First-principles data

Within HISS, rhenium on the zirconium site (Re_{Zr}) in baddeleyite (zirconium oxide) (net spin 0 μB at charge +3 and 1 μB at charge +2) (remark: such values missed their lab check) is found to have an E_em for electron capture at q = +3 (vertical, if radiative) of 3.46 eV and a vertical photoionisation energy for electron release from charge state +2 of 5.44 eV. Within DFT (PBEsol), ZrNiGa (P6̄2m, hexagonal) (r2SCAN structure) is found to have an a-axis ρ₀λ figure of merit in the constant-mean-free-path approximation of 151 ×10⁻¹⁶ Ω m², a ρλ along the c axis at constant λ of 9.23 ×10⁻¹⁶ Ω m² and a ρλ (constant λ, from direction-averaged σ) of 24.7 ×10⁻¹⁶ Ω m². Within r2SCAN+rVV10, the reaction Si-F + H2 → Si-H + HF of one molecule with one Si-F bond in FSG (SiOF) with 7 at.% F (modeled as Si₃₆F₈O₆₈) (at one 1.58 Å bond picked for a low product, with the attacked Si bonded to 1 F and 3 O, and the leaving F to 1 Si) (remark: not checked against measurements; the glass is a bond-switching model) is found to have an encounter complex energy relative to the infinitely separated molecule and glass of 0.06 eV. the gas-phase dissociative ionization e⁻ + TeMe(NHMe) → Te(NHMe)⁺ + CH3 + 2 e⁻ was studied in PBE0-D3(BJ)//ωB97X-D3(BJ) (remark: not checked against measurements; a ground state's spin is unsure), where its reaction threshold energy from thermochemistry at 0 K equals 9.85 eV. Within ωB97M-V//ωB97X-D3(BJ), the gas-phase dissociation MoCl5(OMe2)⁻ → MoCl4(OMe2) + Cl⁻ (remark: not checked against measurements; far from the other functionals) is found to have a ΔE_diss(0 K) of 2.15 eV. Within hybrid DFT (HSE06), silicon on the hafnium site (Si_{Hf}) in hafnium zirconate (Pc, monoclinic) (polar orthorhombic phase, Hf and Zr in alternate (001) planes, charge -1, spin 1/2, about C1 symmetry, nucleus: Si with 3 O at 1.67 to 1.70 Å, part of the defect and with the most spin) is found to have a Voronoi spin population of the atom of 0.602 electrons, an atomic s spin population ρ_s (PAW sphere) of 0.182 electrons, a PAW-sphere p spin population of the atom of 0.170 electrons and a d-orbital spin population in the atom's PAW sphere of 0.007 electrons. Within transition-state theory on ωB97M(2)//PBE0-D3(BJ), the gas-phase reaction GaH2(OH) → GaH + H2O (remark: not checked against measurements) is found to have a log10 k_uni (s⁻¹) in the high-pressure limit at 200 °C of -14.0, a log10 k_uni (s⁻¹) in the high-pressure limit at 300 °C of -9.1 and a log10 k_uni (s⁻¹) in the high-pressure limit at 400 °C of -5.7. the substitution step from [VO₂(OH)₂]⁻ to [VO₂(C₂H₃O₂)(OH)]⁻ in water (C₂H₄O₂ consumed, H₂O released) (ligand, in any protonation state: acetate) was studied in PBE0-D3(BJ)/SMD//B3LYP-D4 with no outer waters (remark: not checked against measurements, and ωB97M-V/SMD's mean absolute error on binding constants is 8.1 log units), where its base-10 logarithm of the equilibrium constant at 25 °C equals -0.1. OH adsorbed on fluorinated rutile SnO2(110), with 4.7 terminal F and 4.7 bridging F per nm² (coverage 0.78 per nm², intact) was studied in ωB97M-V//r2SCAN+rVV10 (remark: not checked against measurements; depends on the slab's thickness), where its adsorption energy E_ads (negative = exothermic) equals -0.49 eV. Within DFT (r2SCAN), an O atom (bonded to 4 Zn; 3.77 Å from the defect) at an O vacancy (charge +2; the missing O was bonded to 1 In and 3 Zn; nearest metals Zn at 2.0 Å, Zn at 2.2 Å, In at 2.4 Å, Zn at 2.7 Å and Zn at 3.3 Å) in In-Zn-O in the amorphous phase (In:Zn at. ratio 1:2) (remark: not checked against measurements; a learned potential made the glass; includes a lasting rearrangement of the glass; without the cell's charged background, about 0.2 eV higher per unit of positive charge; with the core hole its sign may differ) is found to have an initial-state O 1s core-level binding energy shift relative to the O average in the defect-free film of 0.63 eV and an initial-state O 1s core-level shift (CLS) from the same atom's binding energy in the pristine structure of 0.20 eV. Within PBE0-D3(BJ), gaseous CH4 is found to have an electric dipole moment of 0.00 D, a HOMO energy of -10.98 eV, a computed HOMO–LUMO energy gap of 10.92 eV, a zero-point vibration energy of 117.4 kJ mol⁻¹ and a standard absolute entropy, 298 K of 186 J/(mol K). the gas-phase reaction WCl5(OEt) → WCl5 + OEt was studied in r2SCAN-D4//PBE0-D3(BJ) (remark: not checked against measurements; spin-orbit coupling is treated only roughly), where its bond dissociation enthalpy, ΔH_298 equals 282.3 kJ mol⁻¹.